DFT results

hexagonal ZrRuAs
functional: DFT (PBEsol)
N(E) within ~0.2 eV of E_F: 0.639 states/eV per atom

Y₂AlSi₂ (No. 71), (001) biaxial strain, ε_∥ = +1.5%, ε_⊥ = 0
functional: DFT (PBE)
N(E) within ~0.2 eV of E_F: 0.482 states/eV per atom

BaPbTi₂S₆ (No. 123)
functional: DFT (PBE)
N(E) within ~0.2 eV of E_F: 0.268 states/eV per atom

Pd6Si2Ge (P-6)
functional: DFT (PBEsol)
N(E) within ~0.2 eV of E_F: 0.210 states/eV per atom

Ti5C2N3 (I4/mmm), -1.5% uniaxial strain along [001]
functional: DFT (PBE)
N(E) within ~0.2 eV of E_F: 0.350 states/eV per atom
energy relative to the unstrained structure: 3.802 meV per atom
applied uniaxial stress (σ > 0 for tension): -8.280 GPa

Mg₂PbSbBr₃ (No. 123), under 1 GPa pressure
functional: RPBE
N(E) within ~0.2 eV of E_F: 0.124 states/eV per atom

ZnGeSe₂ (No. 99), lattice fixed to that of SnGeSe₂
functional: SCAN
N(E) within ~0.2 eV of E_F: 0.189 states/eV per atom
average v_F: 5.376 10⁵ m/s

ZrAlC₂ (No. 123)
functional: DFT (PBEsol)
N(E) within ~0.2 eV of E_F: 0.602 states/eV per atom
average v_F: 4.427 10⁵ m/s
isotropic shear modulus μ (Hill approximation): 107.6 GPa
Hill-averaged Young's modulus: 273.4 GPa
C11: 363.7 GPa
C12: 134.1 GPa

Ta₂W₂CN (No. 10)
functional: DFT (r2SCAN)
N(E) within ~0.2 eV of E_F: 0.426 states/eV per atom

LuSnPBr (No. 160), [0001] axis strained uniaxially by +0.75%
functional: DFT (r2SCAN)
N(E) within ~0.2 eV of E_F: 0.519 states/eV per atom
average v_F: 2.583 10⁵ m/s

tantalum carbide (No. 156)
functional: r2SCAN+rVV10
N(E) within ~0.2 eV of E_F: 0.634 states/eV per atom

TaSnS₂ (No. 194)
functional: DFT (PBE)
N(E) within ~0.2 eV of E_F: 0.332 states/eV per atom